Simulation summary

| Formula | Symmetry | System | Theory | Remark | DOS near EF (about ±0.4 eV) [states/eV per atom] | Spin polarization near EF [%] | Total magnetic moment per cell [μB] | Largest atomic spin magnetic moment [μB] |
|---|---|---|---|---|---|---|---|---|
| LiNbO3-type InFeO3 | R3c | Cd(Fe), doped with 12.5% cadmium | r2SCAN | not the ground state | 0.152 | 99.91 | 34 | 4.127 |